First-principles data

The etch step (*Ge)SiBr3 + HCl(g) → *GeH + SiBr3Cl(g) (HCl breaking the last Si-Ge back bond) on Ge(111), with one H on each top Ge atom (1.25 nm² cell) was studied in r2SCAN+rVV10 (remark: its k-points omit Γ, so the gap may be too wide), where its vacuum-aligned lowest unoccupied level of the product slab, free of gaseous products equals -3.20 eV.